DFT results

[r2SCAN meta-GGA] ferroelectric LiNbO3, platinum interstitial: net atomic charge of Pt from Bader analysis, defect charge state -2 = -0.19 e